Computed values

* vapor-phase HI addition to WOCl4 producing W(OH)Cl4I: transition-state theory with Eckart tunneling on ωB97M-V//ωB97X-D3(BJ) (remark: not checked against measurements; may be far slower at low pressure) log10(k∞/cm³ molecule⁻¹ s⁻¹) at 100 °C -28.4, log10(k∞/cm³ molecule⁻¹ s⁻¹) at 200 °C -25.3, log10(k∞/cm³ molecule⁻¹ s⁻¹) at 300 °C -23.3, log10(k∞/cm³ molecule⁻¹ s⁻¹) at 400 °C -21.8
* gas-phase dissociative ionization e⁻ + SeH(SMe) → Se(SMe) + H⁺ + 2 e⁻: CCSD(T)//ωB97X-D3(BJ) (remark: not checked against measurements) Eth (thermochemical, 0 K) 16.38 eV
* Rh(C2H4)(CO)2/Rh(111) adsorption system: rev-vdW-DF2 shortest bond from adsorbate Rh to surface Rh 2.60 Å, shortest C–Rh bond length between adsorbate and surface 2.02 Å, longest Rh–C bond in the adsorbed species 2.19 Å, C-C bond length of the adsorbed species 1.40 Å, longest C–O bond in the adsorbed species 1.24 Å, d(Rh–O) in the adsorbate 2.26 Å
* bare C54 TiSi2(001) surface, reaction [C2H3O2]* + Ru(tmm)(CO)3 → [C2H3O2]Ru(tmm)(CO)2* + CO (Ru(tmm)(CO)3 = tricarbonyl(trimethylenemethane)ruthenium) at a full inhibitor layer of acetic acid (bound by AcOH → C2H3O2* + H*; 3.2 per nm²), less one molecule per cell,, supercell area of 1.57 nm²: rev-vdW-DF2//r2SCAN+rVV10 (remark: not checked against measurements; the slab has a lower form) reaction energy from the separated reactants to the adsorbed products 0.54 eV, E(separated products) − E(separated reactants) 0.48 eV
* α-cristobalite SiO2(101) surface with 4.9 single silanol groups per nm², band of the C-C stretch of CH bonded to two C and Hf (the higher in wavenumber of 2 such; 2 modes per cell) at the reacting site after the step O-Hf(C5H5)(NMe2)2* → O-HfH(C5H5)(NMe2)* + MeN=CH2 (earlier: HfCp(NMe2)3 binds at O-H and loses NMe2 as HNMe2), simulation cell of 1.6 nm²: rev-vdW-DF2 (remark: the product may have lower forms) average length of the stretching bonds 1.422 Å
* a free-standing (001) film of 6 cation layers cut from polar orthorhombic (Pca21) HfO2, polar axis c, at -3% biaxial strain, with 1 × (OH⁻ added on the positive face and H⁺ added on the negative face) per 25 Å² cell: r2SCAN+rVV10 (remark: not checked against measurements) in-plane normal stress of the equally strained bulk along the 4.86 Å lattice vector (positive in tension) -16.14 GPa, bulk in-plane stress normal to the 4.86 Å cell axis at the film's strain (negative if compressive) -17.71 GPa, absolute off-diagonal in-plane stress σxy of the equally strained bulk crystal (x ∥ 4.86 Å lattice vector) 0.03 GPa, surface excess stress parallel to the cell edge of length 4.86 Å (positive values indicate tension) 3.66 N/m, τ⊥ (surface stress normal to the 4.86 Å cell edge, tension positive) 0.57 N/m, shear surface stress along the 4.86 Å cell edge (absolute value) 2.01 N/m
* 6-atom Co cluster on TiN(111) capped by 1 ML NH occupying the N sites of the following layer, lowest-energy structure found, unreacted with the surface: r2SCAN+rVV10 (remark: this method missed its lab check; rests on an intact structure that is metastable against reacting with the surface; an idealized termination) average adatom–adatom binding energy per atom of the cluster, isolated-adatom reference (positive = attractive) -0.04 eV, single-atom removal energy, referenced to an isolated adatom on the surface -0.21 eV, cohesive energy per atom of the adsorbed cluster, including its bonding to the surface, vs. free atoms (positive = bound) 2.99 eV, fragmentation energy into adsorbed clusters of 4 and 2 atoms -1.15 eV, fragmentation energy into adsorbed clusters of 3 and 3 atoms -2.26 eV
* ZnF adsorbed on W(110): r2SCAN+rVV10//rev-vdW-DF2 (remark: the same calculation in rev-vdW-DF2 missed its lab check; some starts fell apart, so it may be short-lived) formation energy referenced to solid Zn and gas-phase HF and H2 -1.37 eV
* ε-Ti2N (P42/mnm), r2SCAN structure: PBEsol ballistic conductance per unit area across the (001) plane 0.812 ×10¹⁵ S/m², ballistic conductance per unit area across the (100) plane 0.447 ×10¹⁵ S/m², ballistic conductance per unit area across the (110) plane 0.443 ×10¹⁵ S/m², ballistic conductance per unit area across the (101) plane 0.737 ×10¹⁵ S/m², ballistic conductance per unit area across the (111) plane 0.691 ×10¹⁵ S/m²
* wurtzite GaN with Zn on 6.25% of the cation sites and Mo on 2.08% of the cation sites, stress-free, one quasi-random Ga44Zn3MoN48 cell: LDA (remark: the same calculation in r2SCAN+rVV10 missed its lab check) ion-clamped dielectric constant perpendicular to c 6.05, εzz^∞ (z ∥ c) 6.36
* gas-phase dissociation MoO2MeCl⁺ (rearranged) → MoO2Me + Cl⁺: ωB97M-V//ωB97X-D3(BJ) (remark: not checked against measurements) D(0 K) 8.17 eV
* gas-phase NH2⁺ formation via e⁻ + ZrCl2(NH2) → ZrCl2 + NH2⁺ + 2e⁻: PBE0-D3(BJ)//ωB97X-D3(BJ) (remark: not checked against measurements) Eth (thermochemical, 0 K) 15.55 eV
* Si(100)-(2×1):H,OH with one of each on every dimer and all OH along the same edge of the row, F atom (in CHF2; bonded to C; one of 2 alike) of reacted CF2 (turned into CHF2 (with H from the slab, on O)), at a coverage of 0.85/nm²: HSE06 ΔSCF on r2SCAN+rVV10 geometries (remark: other products may be lower) F 1s binding energy (referenced to the vacuum level of the adsorbate-free surface, calibrated to one measured line) 691.39 eV
* Pca2₁ ZrO2 with 12.5% Nd on cation sites, compensated by vacancies on 3.12% of O sites, σ = 0, Zr28Nd4O62 SQS (one configuration), monodomain, direction 1 = longest axis, direction 3 = +P defined from the fluorite structure: HSE06 (remark: not checked against measurements; the polar phase is strongly distorted) C11 284 GPa, C22 391 GPa, C33 373 GPa, C23 129 GPa, C13 79 GPa, C12 109 GPa
* a-In–Ga–Zn–O with cation ratio In:Ga:Zn = 10:1:1, O atom (bonded to 3 In and 1 Zn; 3.63 Å from the defect) at interstitial H (charge -1; as a hydroxyl; nearest metals In at 2.5 Å, In at 2.8 Å, In at 2.8 Å, Ga at 2.8 Å and Zn at 2.9 Å): LAK on r2SCAN geometries (remark: such values missed their lab check; a learned potential made the glass; it may ionize in a larger cell; metals trap two of the electrons, and in HSE06 such forms are almost never as stable as charge +1; includes a lasting rearrangement of the glass) C_Q(¹⁷O) 1.98 MHz
* breakdown of surface-bound Al(N(CH3)2)(CH3) into Al(CH3) and N(CH3)2 adsorbates on the aluminum-terminated (110) face of γ-phase TiAl: harmonic transition-state theory on optB88-vdW//rev-vdW-DF2 (remark: the same calculation in rev-vdW-DF2 missed its lab check on barriers) decadic logarithm of the forward rate coefficient in s⁻¹ at 200 °C 5.8, decadic logarithm of the forward rate coefficient in s⁻¹ at 300 °C 7.1, decadic logarithm of the forward rate coefficient in s⁻¹ at 400 °C 8.0, lg(k_rev/s⁻¹) at 300 °C, site-normalised, unit coverages 8.5
* the gas-phase dissociative ionization e⁻ + AlCl3(PH3) → AlCl2(PH3)⁺ + Cl + 2 e⁻: B2GP-PLYP-D3(BJ)//ωB97X-D3(BJ) (remark: not checked against measurements) Eth (thermochemical, 0 K) 11.39 eV
* reaction Ni(tmeda)Cl* → NiCl* + tmeda* on Si-terminated NiSi2(111), tmeda: tetramethylethylenediamine: rev-vdW-DF2 (remark: this method puts whole depositions too far uphill) reaction energy with each species adsorbed separately -0.16 eV
* the gas-phase dissociative electron attachment e⁻ + AsF → As⁻ + F: ωB97M-V//ωB97X-D3(BJ) (remark: not checked against measurements) Eth (thermochemical, 0 K) 3.43 eV
* diamond-cubic Ge, F(i)-V(Ge) pair, at the measured lattice, charge -2, spin 1/2, about C1 symmetry, nucleus: F with 1 Ge at 1.80 Å, part of the defect, 2.6 Å from the atom with the most spin: HSE06 (remark: probably depends on the cell's size; sensitive to the k-mesh; in a test radical the isotropic part was over 25% off the all-electron value) isotropic ¹⁹F hyperfine coupling constant 25.1 MHz, b(¹⁹F) in A∥ = a + 2b 20.2 MHz
* polar orthorhombic (Pca21) Hf0.5Zr0.5O2 with Nb on 12.5% of the cation sites and compensating vacancies on 3.12% of the cation sites, stress-free, one quasi-random Zr14Hf13Nb4O64 cell, single domain, axis 1 the long one and 3 along the polarization as counted from fluorite: HSE06 (remark: not checked against measurements) e33 -1.79 C/m2, e31 -3.59 C/m2, e32 -2.36 C/m2, e15 -0.52 C/m2, e24 0.40 C/m2
* gas-phase electron-impact dissociative ionization TiH4 + e⁻ → H⁺ + TiH3 + 2e⁻: r2SCAN-D4//ωB97X-D3(BJ) (remark: not checked against measurements) Eth (thermochemical, 0 K) 16.04 eV
* a-InZnO (In:Zn = 5:1), In atom (bonded to 6 O; 3.74 Å from the defect) at interstitial H (charge -1; as a hydroxyl; nearest metals Zn at 2.4 Å, Zn at 2.5 Å, In at 2.7 Å, In at 2.7 Å and In at 3.5 Å): r2SCAN (remark: such values missed their lab check, which had only other elements; a learned potential made the glass; it may ionize in a larger cell; metals trap two of the electrons, and in HSE06 such forms are almost never as stable as charge +1; includes a lasting rearrangement of the glass) ¹¹⁵In C_Q 173 MHz, EFG asymmetry parameter η 0.57
* bare MnO(100), reaction Mn(acac)2* + 2 H* (on O) → Mn vacancy holding 2 H + Mn(acac)2(g) at a top Mn atom (originally bonded to 5 O), 1.35 nm² cell: RPBE//r2SCAN+rVV10 (remark: not checked against measurements; a state may be metastable; a structure isn't fully relaxed) etch product desorption energy -0.22 eV